We ran DFT-HSE06 on the (101) surface of Ta₂W₃ (space group P4/mmm, tetragonal) (12.5 Å thin film) and found that its density of states within about 0.2 eV of the Fermi level is 0.592 states/eV per atom. When the (111) surface of In₃Sn (space group Pm3̄m, cubic) (5.4 Å thin film) is calculated with LDA (VWN) (remark: doubtful), the density of states within about 0.2 eV of the Fermi level is 0.413 states/eV per atom. When the (11-20) surface of MgLaPd2 (space group R-3m) (9.0 Å film) is calculated with TM, the density of states within about 0.2 eV of the Fermi level is 0.618 states/eV per atom. We ran DFT-PBEsol on the (100) surface of MgAuZn₂ (space group I4̄m2, tetragonal) (6.1 Å thin film) (remark: doubtful) and found that its density of states within about 0.2 eV of the Fermi level is 0.420 states/eV per atom. We ran r²SCAN+SOC on Ta2Nb2C3 (space group R-3m) and found that its density of states within about 0.2 eV of the Fermi level is 0.269 states/eV per atom. When the (100) surface of SrAgCu (space group I4̄m2, tetragonal) (4.3 Å thin film) is calculated with HISS (remark: doubtful), the density of states within about 0.2 eV of the Fermi level is 0.312 states/eV per atom. When the (101̄0) surface of Ca₃Pt₂In₃ (space group P6̄2m, hexagonal) (6.4 Å thin film) is calculated with vdW-DF-cx (remark: doubtful), the density of states within about 0.2 eV of the Fermi level is 0.764 states/eV per atom. When the (101̄0) surface of ScAu₂Zn₂Ga (space group P3̄m1, trigonal) (11.6 Å thin film) is calculated with DFT-HSE06, the density of states within about 0.2 eV of the Fermi level is 0.295 states/eV per atom. We ran LDA (VWN) on RuPt5 (space group P4/mmm) and found that its density of states within about 0.2 eV of the Fermi level is 1.416 states/eV per atom. When a (110)-oriented slab of Sc₂RuIr (ca. 9 Å thick, outermost iridium exchanged for cobalt) is calculated with DFT-r2SCAN, the density of states within about 0.2 eV of the Fermi level is 0.543 states/eV per atom, the spin polarisation near the Fermi level is -6.92 % and the largest spin moment on one atom is 1.436 μB. We ran r²SCAN+D3(BJ) on a nanosheet of CaC₁₂ (space group P6/mmm, hexagonal) (number of layers: 1) and found that its density of states within about 0.2 eV of the Fermi level is 0.185 states/eV per atom. We ran DFT-PBEsol on the (100) surface of SrMg2InSn (space group I4mm) (4.7 Å film) and found that its density of states within about 0.2 eV of the Fermi level is 0.524 states/eV per atom. When the (110) surface of La₅PtZn₄ (space group P4/mmm, tetragonal) (7.8 Å thin film) is calculated with DFT-r2SCAN, the density of states within about 0.2 eV of the Fermi level is 0.828 states/eV per atom. When the (110) surface of HfPdCu (space group I4mm, tetragonal) (14.3 Å thin film) is calculated with BLYP (remark: doubtful), the density of states within about 0.2 eV of the Fermi level is 0.499 states/eV per atom. We ran DFT-PBEsol on a (101)-oriented slab of Hf₃Zn₂In (t_film ≈ 12 Å, surface ∥ parent {301}_tet, Al replacing the outermost Zn) and found that its density of states within about 0.2 eV of the Fermi level is 1.027 states/eV per atom. We ran DFT-PBEsol on SrZn₂Al₅ (space group Immm, orthorhombic) and found that its density of states within about 0.2 eV of the Fermi level is 0.283 states/eV per atom, its shear modulus (Hill average) is 40.22 GPa, its Young's modulus (Hill average) is 100.1 GPa, its Poisson's ratio (Hill average) is 0.244, its longitudinal speed of sound in a polycrystal is 5.530 km/s and its transverse speed of sound in a polycrystal is 3.216 km/s. We ran DFT (LDA) on a (010)-oriented slab of InAuZrTe₃ (thickness: approx. 8 Å, indexing: ordered cell, substitution: Tl for outermost In) and found that its density of states within about 0.2 eV of the Fermi level is 0.142 states/eV per atom. We ran DFT-r2SCAN on LaPdAg₂In₄ (space group R3̄m, rhombohedral) and found that its density of states within about 0.2 eV of the Fermi level is 0.415 states/eV per atom. We ran DFT (LDA) on the (110) surface of MgZrPtAg (space group F-43m) (9.3 Å film) and found that its density of states within about 0.2 eV of the Fermi level is 0.648 states/eV per atom. We ran DFT-PBEsol on the (101̄1) surface of Nb₆Ru₇ (space group R3̄m, rhombohedral) (8.7 Å thin film) and found that its density of states within about 0.2 eV of the Fermi level is 1.036 states/eV per atom. We ran DFT-r2SCAN on a (112̄0)-oriented slab of ScInAl (ca. 14 Å thick, outermost aluminum exchanged for magnesium) and found that its density of states within about 0.2 eV of the Fermi level is 0.525 states/eV per atom. When CsCuF₃ (space group P4/mbm, tetragonal) is calculated with DFT-PBEsol, the density of states within about 0.2 eV of the Fermi level is 0.209 states/eV per atom, the spin polarisation near the Fermi level is 3.74 % and the largest spin moment on one atom is 0.143 μB. When the (10-10) surface of Pd4Cu3Ga2 (space group P-3m1) (14.5 Å film) is calculated with DFT-PBEsol, the density of states within about 0.2 eV of the Fermi level is 0.296 states/eV per atom. When the (110) surface of Mg2Rh3In (space group P4/mmm) (6.6 Å film) is calculated with DFT-PBEsol, the density of states within about 0.2 eV of the Fermi level is 0.800 states/eV per atom. We ran BEEF-vdW on Ti₆RhCu (space group I4/mmm, tetragonal) and found that its density of states within about 0.2 eV of the Fermi level is 0.981 states/eV per atom. We ran PBEsol+SOC on B2 TmCd and found that its density of states within about 0.2 eV of the Fermi level is 4.717 states/eV per atom, its largest spin moment on one atom is 1.124 μB and its largest orbital moment on one atom, in size is 2.155 μB. When TaNb₂Mo₃ (space group P4/mmm, tetragonal) is calculated with DFT-r2SCAN, the density of states within about 0.2 eV of the Fermi level is 0.598 states/eV per atom. When the (112̄0) surface of TaSnSe₂ (space group P6₃/mmc, hexagonal) (6.8 Å thin film) is calculated with v2-sregTM, the density of states within about 0.2 eV of the Fermi level is 0.281 states/eV per atom. When the (110) surface of LaAu₂ (space group Imma, orthorhombic) (5.9 Å thin film) is calculated with DFT-r2SCAN, the density of states within about 0.2 eV of the Fermi level is 0.771 states/eV per atom. When the (100) surface of ZrTi₄ (space group I4/m, tetragonal) (13.1 Å thin film) is calculated with DFT-r2SCAN, the density of states within about 0.2 eV of the Fermi level is 1.328 states/eV per atom. When the (010) surface of V₂Ni₁₃ (space group P1̄, triclinic) (11.4 Å thin film) is calculated with DFT-HSE06, the density of states within about 0.2 eV of the Fermi level is 0.595 states/eV per atom. When the (100) surface of ZrCo₂P₂ (space group I4/mmm, tetragonal) (7.3 Å thin film) is calculated with DFT-PBEsol, the density of states within about 0.2 eV of the Fermi level is 0.796 states/eV per atom and the largest spin moment on one atom is 0.000 μB.